{"formula": "Ru4GeSi", "sg": "P-6m2", "xc": "PET-OMat-S (machine-learned potential)", "remark": "without LO-TO splitting", "ω_max(Γ) [cm^-1]": 304}
{"formula": "cubic perovskite barium titanate", "measured": "bulk modulus 200 GPa (cubic perovskite)", "xc": "rigid-ion Morse (force field)", "compression modulus [GPa]": 163}
{"formula": "cubic gallium nitride", "case": "P = 1.5 GPa", "measured": "GaN (β, F-43m) at ambient pressure: band gap 3.23 eV (300 K, direct)", "xc": "DFT (PBE)", "calculated lowest direct bandgap [eV]": 1.475}
{"formula": "InAlPSb", "sg": "R3m", "case": "(0001) plane strained biaxially by -1.2%", "xc": "DFT (PBEsol)", "lattice parameter a [Å]": 4.163, "unit-cell edge length c [Å]": 21.24, "crystal density [g/cm³]": 4.603, "mean NN distance [Å]": 2.541, "minimum first-shell coordination distance d_min of In [Å]": 2.543, "longest In bond length in the first coordination shell [Å]": 2.710}
{"formula": "CuAu-type InGaAs2", "xc": "DFT (r2SCAN)", "heat of formation [eV/atom]": -0.41}
{"formula": "TiMoCN", "sg": "Cm", "case": "-3.6% biaxial strain in the (001) plane", "xc": "DFT (PBE)", "DOS within ~0.4 eV of E_F [states/eV per atom]": 0.348}
{"formula": "Gd5CuBi3", "sg": "P-62m", "xc": "PBE+U", "maximum local spin moment [μB]": 7.210}
{"formula": "Pb2TiO4", "sg": "I4/mmm", "xc": "WC", "C11 [GPa]": 240.8, "C12 [GPa]": 90.40, "C13 [GPa]": 96.84, "C33 [GPa]": 210.8, "C44 [GPa]": -12.00}
{"formula": "Ga2NP", "sg": "P3m1", "xc": "DFT (PBEsol)", "crystal density [g/cm³]": 4.944, "mean NN distance [Å]": 2.075, "lattice parameter a [Å]": 3.508, "unit-cell edge length c [Å]": 17.43, "mean P-site bond distance (CN = 4) [Å]": 2.274}
{"formula": "W2N (ditungsten nitride)", "sg": "P-31m", "case": "(0001) plane strained biaxially by +2%", "xc": "DFT (PBE)", "V/N [Å3/atom]": 12.7}
{"formula": "La2FeAlO6", "sg": "R-3", "xc": "PET-OMat-S (machine-learned potential)", "modulus of rigidity (Hill average) [GPa]": 91.93, "VRH Young's modulus [GPa]": 195.8, "C11 [GPa]": 194.2, "C12 [GPa]": 16.29, "C13 [GPa]": 7.46, "C33 [GPa]": 225.5}
{"formula": "BaInO2I", "sg": "Cmcm", "xc": "PBE+D4", "remark": "without LO-TO splitting", "ω_max(Γ) [cm^-1]": 527}
{"formula": "Sr2TiRuO6", "sg": "P4/mmm", "case": "+1.5% shear strain between [100] and [001]", "xc": "DFT (PBE)", "net magnetization [μB per atom]": 0.07}
{"formula": "h-magnesium oxide", "sg": "P6_3/mmc", "case": "ε_biax = -2.4% in the (11-20) plane, all other strains zero", "measured": "unstrained MgO (Fm-3m): band gap 7.8 eV (direct)", "xc": "DFT (PBE)", "calculated lowest direct bandgap [eV]": 3.543}
{"formula": "SnWO5", "sg": "I4mm", "case": "P = 8 GPa", "xc": "DFT (PBE)", "V/N [Å3/atom]": 17.8}
{"formula": "Tl2SiBrI5", "sg": "I4mm", "xc": "DFT (PBE)", "heat of formation [eV/atom]": -0.70}
{"formula": "AgCrSe2 (silver chromium diselenide)", "sg": "R3m", "case": "(0001) plane strained biaxially by +0.5%", "xc": "DFT (PBE)", "(0001) out-of-plane strain [%]": -0.403}
{"formula": "GaB3N2P2", "sg": "P3m1", "xc": "GFN1-xTB (tight binding)", "remark": "without LO-TO splitting", "ω_max(Γ) [cm^-1]": 960}
{"formula": "CdNi3O4", "sg": "C2/m", "case": "under +0.75% shear between [100] and [001]", "xc": "DFT (PBEsol)", "DOS within ~0.4 eV of E_F [states/eV per atom]": 0.353, "maximum local spin moment [μB]": 1.439, "strain-induced change in total energy [meV per atom]": 0.030, "tangential stress [GPa]": 0.023}
{"formula": "CoNiSn4", "sg": "R-3m", "xc": "PET-OMat-S (machine-learned potential)", "compression modulus [GPa]": 84}
{"formula": "HgSbNI2", "sg": "Amm2", "xc": "DFT (LDA)", "V/N [Å3/atom]": 30.4}
{"formula": "PdCuSnBi", "sg": "Pmm2", "xc": "DFT (PBE)", "heat of formation [eV/atom]": -0.16}
{"formula": "Al3InP4", "sg": "P-43m", "case": "ε_[001] = -1%, uniaxial", "xc": "DFT (PBE)", "calculated band gap E_g [eV]": 1.67}
{"formula": "Fe2Co4AgSi", "sg": "R-3m", "xc": "PET-OMat-S (machine-learned potential)", "heat of formation [eV/atom]": -0.05}